Computed values

TaNbMoP3 (space group Cm) by PET-MAD-S 1.6 (machine-learned potential) → ΔH_f -0.92 eV/atom
CoAl2 (space group P4/mmm) by r2SCAN → ΔH_f -0.37 eV/atom